HSE06+D3(BJ) run on an O vacancy with added 2 F near the interface of amorphous Al2O3 on monolayer MoS2, 1.5 Å into the amorphous Al2O3 from interface 1 (remark: one site in one model; includes a wider rearrangement of the stack; a lower structure may be missing; not checked against measurements) finished: ΔE of passivation with a F2 molecular reference at E_F = E_midgap(1L MoS2), negative = exothermic = -7.31 eV, passivation reaction energy (negative if exothermic) from 2 HF, releasing H2 (Fermi level at mid-gap of monolayer MoS2) = -1.50 eV
r2SCAN meta-GGA run on oxygen vacancy with incorporated fluorine near the interface of amorphous HfO2 on amorphous SiO2, model 2, z = 0.3 Å into amorphous HfO2, with z = 0 at interface 1 (remark: one site in one model; a lower structure may be missing; not checked against measurements) finished: reaction energy of passivation with F2 as the atomic reservoir, E_F at midgap of amorphous HfO2 (negative if exothermic) = -4.89 eV, passivation reaction energy at the midgap Fermi level of amorphous HfO2, HF consumed and 1/2 H2 formed (negative if exothermic) = -2.07 eV